formula	space group	experimental value	method	result
Zr₂Ir₂SnSe	No. 122	-	PBE	calculated density 10.18 g/cm3; cohesive energy (E_coh) 6.28 eV/atom
Ag₂FeGaS₄	No. 82	-	r2SCAN+rVV10	calculated density 4.63 g/cm3; decomposition energy ΔEd (compound minus competing phases) 33 meV per atom; cohesive energy (E_coh) 3.82 eV/atom
Rb₂SbCl₆	No. 225	-	r2SCAN+rVV10	calculated density 3.31 g/cm3; decomposition energy ΔEd (compound minus competing phases) -10 meV per atom; cohesive energy (E_coh) 3.02 eV/atom; N(EF) 0.38 per eV per atom
ScTi₃N₅	No. 8	-	r²SCAN	calculated density 4.18 g/cm3; cohesive energy (E_coh) 6.40 eV/atom
Fe₂O₂Br	No. 71	-	r2SCAN+rVV10	calculated density 4.97 g/cm3; decomposition energy ΔEd (compound minus competing phases) 136 meV per atom; cohesive energy (E_coh) 4.65 eV/atom; N(EF) 1.48 per eV per atom
TiCo₃Si₂	No. 191	-	PBE	calculated density 6.32 g/cm3; decomposition energy ΔEd (compound minus competing phases) 123 meV per atom; cohesive energy (E_coh) 5.43 eV/atom; N(EF) 0.81 per eV per atom
Fe₂SiO₄	No. 160	Fe2SiO4 (fayalite, orthorhombic, Pnma): density = 4.3 g/cm³	r²SCAN	calculated density 4.93 g/cm3; decomposition energy ΔEd (compound minus competing phases) 77 meV per atom; cohesive energy (E_coh) 5.66 eV/atom
half-Heusler ZrRhBi	-	-	r²SCAN	calculated density 10.18 g/cm3; decomposition energy ΔEd (compound minus competing phases) -235 meV per atom; cohesive energy (E_coh) 5.31 eV/atom
Cs2PtIrO6	P-3m1	-	r²SCAN	calculated density 6.65 g/cm3; cohesive energy (E_coh) 4.21 eV/atom
K3CoFeO5	P1	-	r2SCAN+U	calculated density 2.92 g/cm3
Rb₂VO(P₂O₇)	No. 62	-	r2SCAN+U	calculated density 3.19 g/cm3; decomposition energy ΔEd (compound minus competing phases) 7 meV per atom
Y₃MnAl₃Ge₂	No. 189	-	PBE	calculated density 5.10 g/cm3; decomposition energy ΔEd (compound minus competing phases) -13 meV per atom; cohesive energy (E_coh) 4.46 eV/atom; N(EF) 0.54 per eV per atom